Computed values

r2SCAN run on BeSnF₄ (C222₁) finished: magnetization M = 0.0 μB/atom
r2SCAN run on LuGeF₇ (P2₁/c) finished: volume = 13 A^3/atom